DFT results

We ran r²SCAN on K2PbZn2S4 (space group C2/m) and found that its V/N is 25.1 Å³/atom.